Calculated properties

Crystal, Symmetry, Case, Method, Remark, Result, experimental value
TiAg2Cs2Te4, "C222, No. 21", -, OFR2, doubtful, m_h* (harmonic average over directions) 0.736 m0, -
SnZrHfS6, "P312, No. 149", lattice parameters set to HfZrSnSe6 values, rVV10, without LO-TO splitting, ω_max(Γ) 288 1/cm, -
Ga4AlP2Bi2Sb, "Cm, No. 8", -, HSE12s, -, atomic volume 26 Å³/atom, -
calcium orthostannate, "Pbam, No. 55", -, vdW-DF3-opt1, -, calculated band gap 2.8 eV, band gap 5.05 eV